KNaS in No. 62 by r2SCAN → Pugh's ratio B/G 1.63, longitudinal speed of sound 4.90 km/s, transverse wave speed c_T 2.85 km/s, average sound velocity 3.16 km/s, T_D 322 K, κ_min 0.69 W/m-K